Computed values

Within MACE-MPA-0+D3(BJ) (machine-learned potential), K4NiP2S8 (space group P-1) is found to have a Voigt–Reuss–Hill shear modulus of 7.90 GPa, an E_Hill of 20.93 GPa, a ν_H of 0.325, a longitudinal sound velocity v_l (polycrystalline) of 3.559 km/s, a speed of sound (shear waves, polycrystal) of 1.814 km/s and a Θ_D (elastic) of 208.1 K. Within rVV10, Heusler MgPd2In is found to have a lowest q = 0 optical phonon frequency ν_opt (minus sign if imaginary) of 103.0 cm-1.